DFT results

According to r2SCAN meta-GGA, an antimony dopant on a silicon site (Sb_Si) (site 1 of 5) in CoNi4Si10 (C2/m) (1 in every 30 substituted) has an a-axis lattice constant of 6.605 angstrom, a length of lattice vector b of 3.810 angstrom, a unit cell dimension c of 15.81 angstrom, an average distance from the impurity site to the 4 nearest atoms of 2.448 angstrom and a change in cell volume per atom of 2.482 %.
According to HSE06+D3, AsS2Sb2 (C2/m) has an a-axis lattice constant of 10.79 angstrom, a length of lattice vector b of 3.933 angstrom and a unit cell dimension c of 12.47 angstrom.